DFT results

Q: What does rev-vdW-DF2 give for NbWTe4 [P-6m2] (-1% uniaxial strain along [1-100])?
A: The volume per atom is 25.9 Å^3/atom.